Calculations on Ag$_{17}$Pt$_{9}$Ge (space group R3m) with r²SCAN yield a mass per unit volume of 13.71 g cm⁻³, an energy above the convex hull of competing phases of 38 meV atom⁻¹, a cohesive energy of 3.90 eV/atom and an electronic density of states at the Fermi level N(E$_{F}$) of 0.34 per eV per atom.
With r²SCAN+rVV10, we obtain for Nb$_{3}$TaLi$_{4}$O$_{12}$ (space group R3) an enthalpy of formation of -2.9 eV/atom.
Calculations on CuMg2InSe4 (space group I-42m) with r²SCAN+rVV10 yield a bulk modulus B$_{0}$ of 57 GPa.
With r²SCAN, we obtain for pyrope garnet Al$_{2}$Mg$_{3}$Si$_{3}$O$_{12}$ a mass per unit volume of 3.57 g cm⁻³, an energy above the convex hull of competing phases of 17 meV atom⁻¹ and a cohesive energy of 6.13 eV/atom. In the lab, it shows a density of 3.559 g/cm³ (pyrope garnet, from unit cell).